* ZrCp(NMe2)3 adsorbed on fluorinated bixbyite Y2O3(111), with 3.1 bridging F per nm², adsorbed without dissociation, 0.52/nm²: HSE06-D3//r2SCAN+rVV10 (remark: not checked against measurements) adsorption energy E_ads (negative = exothermic) -2.36 eV
* tin(IV) dimethylamide adsorbed on the bare (111) surface of Pd, adsorbed without dissociation, 0.95/nm²: r2SCAN+rVV10 (remark: this method missed its lab check; partly dissociated, with a bond stretched by over 18%) adsorption energy E_ads (negative = exothermic) -4.13 eV
* Ru(acac)2(CO)2 adsorbed on Al-terminated RuAl(100), acac: acetylacetonate: r2SCAN+rVV10//rev-vdW-DF2 (remark: the same calculation in rev-vdW-DF2 missed its lab check) E_ads (negative if bound) -4.46 eV
* N2O adsorbate on Ru(0001) predosed with 1.3 dmbd per square nanometre, 1.59 nm² cell, dmbd: 2,3-dimethylbutadiene: r2SCAN+rVV10//rev-vdW-DF2 (remark: the same calculation in rev-vdW-DF2 missed its lab check on clean surfaces) E_ads (negative if bound) -1.55 eV
* atomic Cl adsorbed on Al/Ni-terminated NiAl(110) precovered with 7.5 Cl per nm², 0.94 nm² cell: r2SCAN+rVV10//rev-vdW-DF2 (remark: the same calculation in rev-vdW-DF2 missed its lab check on clean surfaces) E_ads (negative if bound) -3.77 eV, change in adsorbate binding energy from the clean surface (positive = weakened, negative = strengthened) -0.31 eV
* Al-terminated θ-CuAl2(001) precovered with 15.7 Al per nm², with AlI adsorbed, 1.46 nm² surface supercell: optB88-vdW//rev-vdW-DF2 (remark: the same calculation in rev-vdW-DF2 missed its lab check on clean surfaces; the surface itself rearranges) E_ads (negative if bound) -1.97 eV, change in adsorbate binding energy from the clean surface (positive = weakened, negative = strengthened) -0.10 eV
* SiMe3(NHSiMe3) adsorbed on bare In0.5Ga0.5As(110), adsorbed without dissociation, 0.51/nm²: HSE06-D3//r2SCAN+rVV10 (remark: the same calculation in r2SCAN+rVV10 missed its lab check; the alloy is an ordered stand-in) adsorption energy E_ads (negative = exothermic) -1.18 eV
* SF6 adsorbed on amorphous HfO2 with 6.7 F per nm², coverage 0.84 per nm², intact: HSE06-D3//r2SCAN+rVV10 (remark: not checked against measurements; one small patch, and a learned potential made the glass; the surface is metastable, as it has a lower form) adsorption energy E_ads (negative = exothermic) -0.50 eV